Simulation summary

formula & symmetry & method & nearest neighbours (Ru–Al) [Å] & nearest neighbours (Rh–Al) [Å] \\
\hline
orthorhombic Ru₅RhAl₆ & Cmmm & DFT (r2SCAN) & 2.57 & 2.58 \\